Computed values

cleavage of bromine from surface-bound SiBrCl3, with SiCl3 and Br both staying adsorbed, on tetragonal WSi2(112) terminated by silicon
functional: r²SCAN+rVV10//rev-vdW-DF2
remark: the same calculation in rev-vdW-DF2 missed its lab check
activation barrier from the adsorbed reactant: 0.49 eV
energy of the transition state relative to the gas-phase reactant: 0.03 eV